Computed values

- Ag2SiS3 (Cmc21, #36): GW (G0W0 from HSE06) photon energy at which the absorption coefficient reaches 10 μm⁻¹ 3.743 eV, reflectivity R(λ = 589 nm) 18.04 %, n(589 nm) 2.477, extinction coefficient at 589 nm 0.000, n(193 nm) 2.583, extinction coefficient at 193 nm 1.321
- Cs2LiAgBrCl3 (Pmm2, #25): DFT-HSE06 photon energy at which the absorption coefficient reaches 10 μm⁻¹ 5.524 eV, reflectivity R(λ = 589 nm) 6.563 %, n(589 nm) 1.689, extinction coefficient at 589 nm 0.000, n(193 nm) 1.943, extinction coefficient at 193 nm 0.164
- 2H-SiC (P63mc), Sn substituting for Si, 1 in 24: mBJ photon energy at which the absorption coefficient reaches 10 μm⁻¹ 5.575 eV, reflectivity R(λ = 589 nm) 19.04 %, n(589 nm) 2.549, extinction coefficient at 589 nm 0.000, n(193 nm) 3.976, extinction coefficient at 193 nm 0.785
- Cu3AgTiTe4 (I222): DFT-HSE06 photon energy at which the absorption coefficient reaches 10 μm⁻¹ 2.069 eV, reflectivity R(λ = 589 nm) 38.35 %, n(589 nm) 4.170, extinction coefficient at 589 nm 0.573, n(193 nm) 2.163, extinction coefficient at 193 nm 2.089
- Sr3PbBa2B2N6 (I4mm, #107): DFT-r2SCAN photon energy at which the absorption coefficient reaches 10 μm⁻¹ 2.248 eV, reflectivity R(λ = 589 nm) 24.70 %, n(589 nm) 2.956, extinction coefficient at 589 nm 0.230, n(193 nm) 1.700, extinction coefficient at 193 nm 1.058
- Lu4Te3S4 (C2/m, #12): DFT-HSE06 photon energy at which the absorption coefficient reaches 10 μm⁻¹ 2.224 eV, reflectivity R(λ = 589 nm) 30.58 %, n(589 nm) 3.469, extinction coefficient at 589 nm 0.130, n(193 nm) 2.165, extinction coefficient at 193 nm 1.903
- YLuTa2O8 (I-4, #82): DFT-PBEsol photon energy at which the absorption coefficient reaches 10 μm⁻¹ 4.700 eV, reflectivity R(λ = 589 nm) 16.00 %, n(589 nm) 2.333, extinction coefficient at 589 nm 0.000, n(193 nm) 2.656, extinction coefficient at 193 nm 0.844
- LuTaN2O (Fmmm, #69): DFT-r2SCAN photon energy at which the absorption coefficient reaches 10 μm⁻¹ 1.977 eV, reflectivity R(λ = 589 nm) 31.83 %, n(589 nm) 3.477, extinction coefficient at 589 nm 0.598, n(193 nm) 2.089, extinction coefficient at 193 nm 1.397
- ScBiGa4Al2N8 (Pm): HSE12 photon energy at which the absorption coefficient reaches 10 μm⁻¹ 2.778 eV, reflectivity R(λ = 589 nm) 20.08 %, n(589 nm) 2.624, extinction coefficient at 589 nm 0.000, n(193 nm) 3.133, extinction coefficient at 193 nm 1.559
- ThTlAuSeS2 (Cmcm, #63): DFT-HSE06 photon energy at which the absorption coefficient reaches 10 μm⁻¹ 2.922 eV, reflectivity R(λ = 589 nm) 28.04 %, n(589 nm) 3.251, extinction coefficient at 589 nm 0.000, n(193 nm) 1.806, extinction coefficient at 193 nm 1.961
- Co3RhAs4S4 (R3): DFT-HSE06 photon energy at which the absorption coefficient reaches 10 μm⁻¹ 2.370 eV, reflectivity R(λ = 589 nm) 39.69 %, n(589 nm) 4.405, extinction coefficient at 589 nm 0.049, n(193 nm) 2.121, extinction coefficient at 193 nm 2.507
- ZrSe (I41md, #109): HSE03 photon energy at which the absorption coefficient reaches 10 μm⁻¹ 0.162 eV, reflectivity R(λ = 589 nm) 47.76 %, n(589 nm) 3.332, n(193 nm) 2.477, extinction coefficient at 193 nm 2.254
- Ca9Te2SeC9 (P-62m, #189): DFT-HSE06 photon energy at which the absorption coefficient reaches 10 μm⁻¹ 2.761 eV, reflectivity R(λ = 589 nm) 20.31 %, n(589 nm) 2.641, extinction coefficient at 589 nm 0.000, n(193 nm) 2.315, extinction coefficient at 193 nm 1.307
- CaPbMoO5 (Imm2, #44): rev-vdW-DF2 photon energy at which the absorption coefficient reaches 10 μm⁻¹ 2.659 eV, reflectivity R(λ = 589 nm) 18.07 %, n(589 nm) 2.479, extinction coefficient at 589 nm 0.000, n(193 nm) 2.329, extinction coefficient at 193 nm 1.462
- Se2Te (C2, #5): r2SCAN+rVV10 (remark: doubtful) photon energy at which the absorption coefficient reaches 10 μm⁻¹ 1.212 eV
- Ba4Sr4Cu3AgSb4 (P-43m, #215): DFT-HSE06 photon energy at which the absorption coefficient reaches 10 μm⁻¹ 0.958 eV, reflectivity R(λ = 589 nm) 35.03 %, n(589 nm) 2.928, extinction coefficient at 589 nm 1.612, n(193 nm) 0.863, extinction coefficient at 193 nm 1.655
- Lu2SnGeO7 (Imma): DFT-PBEsol photon energy at which the absorption coefficient reaches 10 μm⁻¹ 4.555 eV, reflectivity R(λ = 589 nm) 14.10 %, n(589 nm) 2.203, extinction coefficient at 589 nm 0.000, n(193 nm) 2.844, extinction coefficient at 193 nm 0.934
- NaLiTi2Ir2Sn2 (P-4m2, #115): mBJ photon energy at which the absorption coefficient reaches 10 μm⁻¹ 1.613 eV, reflectivity R(λ = 589 nm) 58.37 %, n(589 nm) 5.819, extinction coefficient at 589 nm 3.068, n(193 nm) 1.712, extinction coefficient at 193 nm 2.270
- SiSbTe2S (P1, #1): r2SCAN+D3(BJ) photon energy at which the absorption coefficient reaches 10 μm⁻¹ 1.558 eV, reflectivity R(λ = 589 nm) 44.71 %, n(589 nm) 4.398, extinction coefficient at 589 nm 1.637, n(193 nm) 1.521, extinction coefficient at 193 nm 1.950
- LaScO4 (Cm, #8): DFT-HSE06 photon energy at which the absorption coefficient reaches 10 μm⁻¹ 5.558 eV, reflectivity R(λ = 589 nm) 11.82 %, n(589 nm) 2.048, extinction coefficient at 589 nm 0.000, n(193 nm) 2.775, extinction coefficient at 193 nm 0.488
- SiN (Pnnm, #58): MS-B86bl photon energy at which the absorption coefficient reaches 10 μm⁻¹ 3.488 eV, reflectivity R(λ = 589 nm) 16.00 %, n(589 nm) 2.333, extinction coefficient at 589 nm 0.000, n(193 nm) 2.122, extinction coefficient at 193 nm 0.823; vs observed: SiN (phase not stated): refractive index = 2.2 (at 1550 nm, LPCVD film, nominal composition)
- CuC4N6 (P42/mnm, #136): rev-vdW-DF2 photon energy at which the absorption coefficient reaches 10 μm⁻¹ 4.369 eV, reflectivity R(λ = 589 nm) 9.344 %, n(589 nm) 1.874, extinction coefficient at 589 nm 0.092, n(193 nm) 1.198, extinction coefficient at 193 nm 1.502
- Mg4N2HF (Imma, #74): DFT-PBEsol photon energy at which the absorption coefficient reaches 10 μm⁻¹ 3.517 eV, reflectivity R(λ = 589 nm) 15.87 %, n(589 nm) 2.322, extinction coefficient at 589 nm 0.064, n(193 nm) 1.957, extinction coefficient at 193 nm 1.129
- KAlS2 (C2/c, #15): SCAN photon energy at which the absorption coefficient reaches 10 μm⁻¹ 5.042 eV, reflectivity R(λ = 589 nm) 10.64 %, n(589 nm) 1.968, extinction coefficient at 589 nm 0.000, n(193 nm) 2.544, extinction coefficient at 193 nm 1.148
- Cs2NiBrCl5 (I4mm, #107), I-for-Cl substitution (I_Cl) (site 1 of 2), 5% I doping: DFT-r2SCAN photon energy at which the absorption coefficient reaches 10 μm⁻¹ 1.267 eV, extinction coefficient at 589 nm 0.562, n(193 nm) 1.796, extinction coefficient at 193 nm 0.003
- Ca4H3F5 (P-43m): DFT-HSE06 photon energy at which the absorption coefficient reaches 10 μm⁻¹ 6.771 eV, reflectivity R(λ = 589 nm) 4.771 %, n(589 nm) 1.559, extinction coefficient at 589 nm 0.000, n(193 nm) 1.949, extinction coefficient at 193 nm 0.000
- CdAl4As4Se (Cm, #8): DFT-HSE06 photon energy at which the absorption coefficient reaches 10 μm⁻¹ 3.038 eV, reflectivity R(λ = 589 nm) 27.23 %, n(589 nm) 3.183, extinction coefficient at 589 nm 0.000, n(193 nm) 1.774, extinction coefficient at 193 nm 2.827
- AlIn2Ga3PAs5 (R3, #146): DFT-r2SCAN photon energy at which the absorption coefficient reaches 10 μm⁻¹ 2.213 eV, reflectivity R(λ = 589 nm) 34.91 %, n(589 nm) 3.862, extinction coefficient at 589 nm 0.307, n(193 nm) 1.279, extinction coefficient at 193 nm 2.616
- Bi5Sb3O14 (P-1): DFT-r2SCAN photon energy at which the absorption coefficient reaches 10 μm⁻¹ 3.351 eV, reflectivity R(λ = 589 nm) 20.53 %, n(589 nm) 2.587, extinction coefficient at 589 nm 0.393, n(193 nm) 2.213, extinction coefficient at 193 nm 1.462
- CsCuTiSe3 (P21/m, #11): DFT-PBEsol photon energy at which the absorption coefficient reaches 10 μm⁻¹ 1.170 eV, reflectivity R(λ = 589 nm) 34.51 %, n(589 nm) 2.975, extinction coefficient at 589 nm 1.540, n(193 nm) 1.784, extinction coefficient at 193 nm 1.600
- In2Ga3BAs6 (Pm, #6): DFT-r2SCAN photon energy at which the absorption coefficient reaches 10 μm⁻¹ 1.899 eV, reflectivity R(λ = 589 nm) 38.36 %, n(589 nm) 4.103, extinction coefficient at 589 nm 0.766, n(193 nm) 1.359, extinction coefficient at 193 nm 2.607
- In4HfSn2O12 (P1, #1): DFT-PBEsol photon energy at which the absorption coefficient reaches 10 μm⁻¹ 3.383 eV, reflectivity R(λ = 589 nm) 16.75 %, n(589 nm) 2.383, extinction coefficient at 589 nm 0.074, n(193 nm) 2.268, extinction coefficient at 193 nm 0.823